Computed values

Hf3N4Ti (Pmm2)
functional: DFT-PBEsol
DOS near EF (about ±0.2 eV): 0.286 states/eV per atom

Al2Ru (I4/mmm), -2.25% uniaxial strain parallel to [110]
functional: vdW-DF2
cell volume per atom: 15 A^3/atom

PtS4Se4Sn3 (P3m1)
functional: HSE06+D3(BJ)
cell volume per atom: 22 A^3/atom

S2Sc2Te (Immm), (100) in-plane biaxial strain of +4.5%
functional: mBJ
calculated VBM–CBM gap: 1.2 eV

AlIn3Te4 (I422)
functional: DFT-r2SCAN
formation energy from the elements: -0.2 eV atom⁻¹

beta-GaN, +1.2% shear, axes [110] and [001]
functional: TASK
calculated smallest direct gap: 2.829 eV
measured: unstrained GaN (zincblende, F-43m): band gap 3.3 eV (0 K)

CdMgS2 (R3m), +0.5% uniaxial strain parallel to [0001]
functional: DFT-r2SCAN
cell volume per atom: 24 A^3/atom

HfPt3S8 (P-3m1), (0001) in-plane biaxial strain of +1.5%
functional: HSE06+D3(BJ)
minimum optical phonon frequency ω_min at the Γ point (imaginary modes negative): 28.92 cm^-1

Bi6Ga5In (P3m1), (0001) in-plane biaxial strain of -2%
functional: DFT-r2SCAN
cell volume per atom: 32 A^3/atom

BiNaSTe (R3m)
functional: LDA (VWN)
calculated VBM–CBM gap: 1.3 eV

tetragonal YOF (P4/nmm), +3% shear strain between [110] and [001]
functional: DFT-r2SCAN
average nearest-neighbour interatomic distance: 2.303 angstrom
shortest O nearest-neighbour distance: 2.231 angstrom
longest O–X distance (X = first-shell neighbor): 2.240 angstrom

Li2SiSSe2 (Imm2)
functional: DFT-r2SCAN
formation energy from the elements: -1.0 eV atom⁻¹

Sc3Si (P63/mmc)
functional: r2SCAN+rVV10
cell volume per atom: 20 A^3/atom

Ga2O3 (C2/m)
functional: HLE16
calculated VBM–CBM gap: 2.2 eV
measured: Ga2O3 (β, monoclinic): band gap 4.8 eV (approximate)

CoFe2Ta2V (C2/m)
functional: DFT-PBEsol
DOS near EF (about ±0.4 eV): 1.186 states/eV per atom
spin polarisation in the vicinity of the Fermi level: -3.96 %
arithmetic mean of the Voigt and Reuss shear moduli: 112.0 GPa
aggregate Young's modulus Y (VRH): 293.3 GPa
highest Gamma-point phonon wavenumber of the calculated cell: 345.8 cm^-1
largest single-site spin moment (m_max): 0.410 μB

NaMgSb (P4/nmm)
functional: DFT-PBEsol
formation energy from the elements: -0.5 eV atom⁻¹

Cd5S2Te3 (Imm2)
functional: N12
cell volume per atom: 30 A^3/atom

NbRu2Ti (P4/mmm), +1.2% shear, axes [100] and [001]
functional: DFT-r2SCAN
minimum optical phonon frequency ω_min at the Γ point (imaginary modes negative): 113.0 cm^-1

C3PbSi3Sn (Pm)
functional: DFT-HSE06
DOS near EF (about ±0.2 eV): 0.230 states/eV per atom

CdNbPd2 (P4/mmm)
functional: DFT-PBEsol
minimum optical phonon frequency ω_min at the Γ point (imaginary modes negative): 100.8 cm^-1

AgLiMgSe4Ti (I-4)
functional: r2SCAN+D3(BJ)-ATM
remark: doubtful: it includes the strain energy of another functional's geometry
formation energy from the elements: -1.1 eV atom⁻¹

graphite (C) (P63/mmc), +3.6% shear, axes [11-20] and [0001]
functional: HSE03
calculated VBM–CBM gap: 0.0 eV
measured: unstrained C (graphite, P63/mmc): band gap 0.0 eV (0 K)

RuW2 (Cmmm)
functional: r2SCAN+D3(BJ)
DOS near EF (about ±0.2 eV): 0.738 states/eV per atom

PSrZn (C2/m), constrained to the CaZnP lattice
functional: DFT-HSE06
minimum optical phonon frequency ω_min at the Γ point (imaginary modes negative): 112.5 cm^-1

AuRhZr2 (P4/mmm)
functional: DFT-PBEsol
cell volume per atom: 18 A^3/atom

SrThBr6 (R-3)
functional: r2SCAN0
cell volume per atom: 38 A^3/atom

half-Heusler LuNiSb (F-43m), at 8 GPa
functional: DFT-PBEsol
bulk modulus K: 142 GPa

Cd4S5Te2Zn3 (R3m)
functional: DFT-r2SCAN
minimum optical phonon frequency ω_min at the Γ point (imaginary modes negative): 17.74 cm^-1

Al7As4Sb3 (R3m)
functional: DFT-PBEsol
remark: without LO-TO splitting
highest Γ-point phonon frequency: 371 cm^-1

BrCaCl5MgTl2 (P1)
functional: DFT-r2SCAN
remark: doubtful; without LO-TO splitting
highest Γ-point phonon frequency: 281 cm^-1

LiBeAs (P63mc)
functional: DD-RSH-CAM
calculated VBM–CBM gap: 1.9 eV

Cd4S3Se2Sr (Immm)
functional: PET-OMAD-S (machine-learned potential)
cell volume per atom: 22 A^3/atom